DFT results

formula & space group & system & functional & remark & result \\
\hline
zero-bias (short-circuit) capacitor with W(110) contacts on both sides of a P21/c ZrO$_2$(001) layer & - & 8 cation planes thick, clamped to the polar phase's lattice, twofold axis a along the polar phase's long axis, bcc W strained to fit the film, abrupt single-domain model & PBEsol on r²SCAN+rVV10 geometries & not checked against measurements & out-of-plane electric field in the film (magnitude) 0.0 MV/cm \\
Al & Fm-3m & Te on Al's site at the intrinsic stacking fault on (111), relative to its site in the bulk & r²SCAN (VASP) & not checked against measurements & site energy (1.2 Å from the fault's middle, in hexagonal stacking) -0.162 eV; site energy (3.5 Å from the fault's middle, in cubic stacking) -0.033 eV; site energy (5.8 Å from the fault's middle, in cubic stacking) -0.023 eV; site energy (10.4 Å from the fault's middle, in cubic stacking) 0.013 eV \\
bare Mo(110) following fluorine adsorption, 28.6 × 10¹⁴ cm⁻² F added & - & reaction F(g) → F(surface), 0.84 nm² supercell & r²SCAN+rVV10 & this method missed its lab check; a rebuilt layer, which a real surface needn't reach & mean reaction energy (from zero up to this coverage) -4.53 eV \\
m-ZrO$_2$ & - & W$_{Zr}$ & HSE06 & - & distance from the W atom to its nearest neighbour, O (charge -1) 2.04 Å; displacement of the W atom from the lattice site (charge -1) 0.12 Å \\
an extra Sc atom in hydrogenated amorphous silicon carbonitride (SiCN:H) with 39% H & - & charge +1, Fermi level at mid-gap, mean over cells' lowest sites & r²SCAN+rVV10 on r²SCAN geometries & not checked against measurements; the glass is a bond-switching model & solution energy (against bulk Sc) -0.98 eV; solution energy (against a free Sc atom) -5.17 eV \\
the aqueous equilibrium C2H3N3 ⇌ C2H2N3⁻ + H⁺ & - & ligand, in any protonation state: 1,2,3-triazole & PBE0-D3(BJ)/SMD//B3LYP-D4 with no outer waters and a literature proton hydration energy & the same calculation in ωB97M-V/SMD missed its lab check; the method's mean absolute error on like measurements is 3.8 log units & pKa at 25 °C 14.7 \\
second transition state in the aqueous oxidation of the Ge-Si bond of Ge(SiH3)2(OH)-SiH3 (a cluster model of SiGe) by H2O2 & - & 3 further explicit waters, etchant at 1 mol/L, multistep oxidation; at this point: Ge-Si breaks & B3LYP-D4/C-PCM & - & Ge-Si distance (bond to the leaving group) 2.623 Å; magnitude of the imaginary frequency 154 cm-1 \\
amorphous In-Ga mixed oxide with a molar In-to-Ga ratio of 3:1 & - & O atom (bonded to 3 In and 1 Ga at 1.86 to 2.33 Å), quenched, defect-free, sample ID 1 & HSE06 on r²SCAN geometries & such values missed their lab check; a learned potential made the glass & quadrupole coupling C_Q of ¹⁷O -3.31 MHz \\
the gas-phase dissociative electron attachment e⁻ + InF3(py) → InF3⁻ + pyridine & - & py: pyridine & r²SCAN-D4//ωB97X-D3(BJ) & not checked against measurements & thermochemical threshold energy at 0 K -0.95 eV \\
Mn_W with an adjacent Se vacancy in freestanding single-layer 2H-WSe$_2$ & - & - & rev-vdW-DF2 & its spin or shape changed in this method; not checked against measurements & formation energy when neutral (from α-Mn, bcc W and solid Se) 3.29 eV \\
Si(100)-(2×1), with one Cl on each dimer atom & - & reaction MoO2Cl2 → MoO2Cl2(Cl)* (in which the surface's Si-Cl bond parts, with what it took from the surface in brackets), 1.18 nm² cell & r²SCAN+rVV10 & - & O-Si distance at the transition state (a bond that the reaction forms) 1.85 Å; Si-Cl distance at the transition state (a bond that the reaction breaks) 2.26 Å; lower bound on the transition state's imaginary frequency 31 cm-1; zero-point correction to the transition-state energy (relative to the separated reactants) 0.01 eV \\
otherwise bare (10$\bar{1}$0) surface of β-Si$_3$N$_4$ with 9.1 Cl adatoms per nm² & - & removal of one surface atom as SiCl4(g), 1.32 nm² supercell & rev-vdW-DF2//r²SCAN+rVV10 & not checked against measurements; a rebuilt layer, which a real surface needn't reach; an upper bound & removal energy (at the easiest site found, with any ligands taken from the surface) 4.25 eV \\